SrMo6S8 (space group R-3), dilute Si solute by r2SCAN meta-GGA (remark: it replaces S; with a chemical potential of -1.55 eV for the replaced atom) -> solution energy relative to the elemental solute 1.07 eV
MgAs4 (space group P4_12_12, tetragonal), self-trapped electron polaron by r2SCAN meta-GGA (remark: no self-trapped carrier was found) -> polaron binding energy 0.00 eV
Na4MgTeO6 (space group C2, monoclinic), hydrogen interstitial defect by HSE06 hybrid DFT -> (+1/0) level relative to the valence band maximum 3.66 eV, (+1/0) level's depth below the conduction band minimum 0.94 eV, (0/−1) level relative to the valence band maximum 3.76 eV, (0/−1) level's depth below the conduction band minimum 0.84 eV
In2Si2O7 (space group Fd-3m), (110) surface, ending in half a plane of InSi over 2 O, from the bulk band edges by r2SCAN meta-GGA -> conduction band minimum below the vacuum level 3.7 eV
YCuSe2 (space group P2/m), interstitial Cu by HSE06 hybrid DFT -> (+1/0) level relative to the valence band maximum 1.58 eV, (+1/0) level's depth below the conduction band minimum 0.02 eV
Mg4Ag2In5 (space group P2/m), (100) surface, ending in Mg over Mg and In by r2SCAN meta-GGA -> work function Φ 3.6 eV
CsOH·3H2O (10-1) (space group P2_1/c, monoclinic), terminated by H over CsH, from the bulk band edges by HSE06 hybrid DFT -> conduction band minimum below the vacuum level 0.3 eV
monoclinic HfO2 (space group P21/c), Ca on Hf's site next to Ca on Hf's site by HSE06 hybrid DFT (remark: the host may rearrange around Ca_Hf–Ca_Hf(0); the host may rearrange around Ca_Hf(0)) -> association energy for Fermi level at the host's own trapped hole's level (> 0 is attractive) 0.36 eV, association energy for neutral pair from neutral constituents (> 0 is attractive) 0.36 eV
Ba3Cu2Ag4 (001) (space group C2/m, monoclinic), terminated by Ag over Ba by r2SCAN meta-GGA -> surface energy γ 0.5 J/m²
Sr3Sc2O6 (001) (space group I4/mmm, tetragonal), terminated by O over Sr, from the bulk band edges by HSE06 hybrid DFT -> conduction band minimum below the vacuum level 1.4 eV
SnB4S7 (space group Pmn21), (100) surface, ending in SnS over BS2, from the bulk band edges by r2SCAN meta-GGA -> conduction band minimum below the vacuum level 2.8 eV
cubic ceric oxide, vacancy on the cerium sublattice, Δμ at the growth limit of lowest defect ΔHf by r2SCAN with HSE06 band edges -> formation energy (charge -3, Fermi level at VBM) 12.10 eV, formation energy (charge -4, Fermi level at VBM) 13.18 eV